First-principles data

Q: What does r2SCAN meta-GGA give for CaLa2Ga3 [P4/mmm, #123]?
A: The mean Bader charge (Ca) is 1.31 e, the mean Bader charge (La) is 1.21 e and the mean Bader charge (Ga) is -1.24 e.

Task: estimate the HSE06 hybrid DFT result for BaLuGe4N7 [P63mc, #186].
Answer: calculated band gap 2.98 eV